| Formula | System | Method | Remark | Isotropic ²⁷Al hyperfine coupling a [MHz] | Axial ²⁷Al hyperfine coupling b (A∥ = a + 2b) [MHz] |
|---|---|---|---|---|---|
| w-aluminum nitride | B atom occupying an Al lattice site neighboring a Hf atom occupying an Al lattice site (B<sub>Al</sub>–Hf<sub>Al</sub>), charge 0, spin 1/2, about C1 symmetry, nucleus: Al with 4 N at 1.89 to 1.90 Å, 5.33 Å from the atom with the most spin | r2SCAN on HSE06 geometries | the isotropic part lacks core polarization | 40.5 | 1.74 |
| theta-alumina | oxygen divacancy (V<sub>O</sub>–V<sub>O</sub>), charge +1, spin 1/2, on the O site with 3 Al at a mean 1.83 Å and the O site with 3 Al at a mean 1.79 Å, about C1 symmetry, nucleus: Al with 5 O at 1.83 to 1.96 Å, 3.23 Å from the atom with the most spin | PBEsol on HSE06 geometries | this charge is never the stable one; the isotropic part lacks core polarization | 34.9 | 3.30 |